Simulation summary

1. hexagonal WN (0001)/hexagonal MoTe2 (0001) Schottky contact: r2SCAN+rVV10 with HSE06 band edges (remark: this method failed a lab check: a barrier's change between two metals on one substrate) n-type SBH 0.53 eV, p-type SBH 0.68 eV
2. Si (001)/TiSi interface, with Y segregated at the interface: r2SCAN with HSE06 band edges (remark: this method failed its lab check) n-type SBH 0.34 eV, p-type SBH 0.78 eV
3. I4/mmm MoSi2(001) on P-4m2 CdZnTe2(001) [zincblende (100)]: r2SCAN+rVV10 with HSE06 band edges (remark: this method failed a lab check: a barrier's change between two metals on one substrate) n-type SBH 0.78 eV, p-type SBH 0.75 eV
4. body-centered cubic Mo (110)/rhombohedral InGaZnO4 (11-20) Schottky contact: r2SCAN+rVV10 with HSE06 band edges (remark: this method failed a lab check: a barrier's change between two metals on one substrate) n-type SBH -0.12 eV, p-type SBH 3.11 eV
5. orthorhombic FeAl3Si2 (001)/tetragonal BaHfN2 (001) Schottky contact: r2SCAN+rVV10 with HSE06 band edges (remark: this method failed a lab check: a barrier's change between two metals on one substrate) n-type SBH 0.10 eV, p-type SBH 2.04 eV
6. Re (0001)–ZnF2 (110) interface: r2SCAN+rVV10 with HSE06 band edges n-type SBH 1.96 eV
7. Hf on diamond(110): r2SCAN with HSE06 band edges (remark: this method failed its lab check) n-type SBH 4.19 eV, p-type SBH 1.11 eV
8. Mo on BeTe(110): r2SCAN with HSE06 band edges (remark: this method failed a lab check: a barrier's change between two contacts on one III–V crystal; this method failed a lab check: a barrier's change between two nitrides or other such compounds on Si or Ge) n-type SBH 1.45 eV, p-type SBH 0.96 eV
9. interfacial Ti_Ni in NiSi(010)/Si(001), 2D concentration of 1.69×10¹⁴ atoms per cm²: DFT-HSE06 (remark: another sort of site lies lower; an idealized interface; the same calculation in r2SCAN failed its lab check) electron SBH 0.72 eV, p-type SBH 0.43 eV
10. CdTe (001)/MoNi4 interface: r2SCAN with HSE06 band edges (remark: this method failed its lab check) n-type SBH 0.42 eV, p-type SBH 0.82 eV
11. cubic ZrRh3 (110)/mullite-type Bi2Al4O9 (010) Schottky contact: r2SCAN+rVV10 with HSE06 band edges (remark: this method failed a lab check: a barrier's change between two metals on one substrate) n-type SBH 1.22 eV, p-type SBH 2.64 eV
12. 4H-SiC (000-1)/Nb3Pb interface: r2SCAN with HSE06 band edges (remark: this method failed its lab check) n-type SBH 0.90 eV, p-type SBH 2.23 eV
13. Fm-3m YB12(100) on P4/nmm SrTiN2(001): r2SCAN+rVV10 with HSE06 band edges (remark: this method failed a lab check: a barrier's change between two metals on one substrate) n-type SBH -0.05 eV, p-type SBH 1.97 eV
14. TaPt2 on AlGaN2(0001): r2SCAN with HSE06 band edges (remark: this method failed its lab check) n-type SBH 1.34 eV, p-type SBH 2.84 eV
15. tetragonal Mo5Si3 (100)/cubic SrS (100) Schottky contact: r2SCAN+rVV10 with HSE06 band edges (remark: this method failed a lab check: a barrier's change between two metals on one substrate) n-type SBH 0.65 eV, p-type SBH 2.77 eV
16. CdSe (0001)/La3Se4 interface: r2SCAN with HSE06 band edges (remark: this method failed its lab check) n-type SBH -0.34 eV, p-type SBH 1.75 eV